Crystal & Space group & System & Method & Result \\
\hline
Cd1 Mg1 O3 Zn1 & P1 & 53% unlike-species pairs, P1 ordering & DFT-PBEsol & mass per unit volume 5.226 g/cm^3; average nearest-neighbor distance ⟨dNN⟩ 2.002 Å; lattice parameter a 6.376 Å; unit-cell parameter b 6.737 Å; length of lattice vector c 8.617 Å \\
ordered Hf0.5Zr0.5O2 & I4_1/a & - & DFT-PBE & mass per unit volume 8.075 g/cm^3; average nearest-neighbor distance ⟨dNN⟩ 2.074 Å; lattice parameter a 5.108 Å; length of lattice vector c 10.52 Å; average distance from the Zr site to its 4 nearest neighbors 2.073 Å \\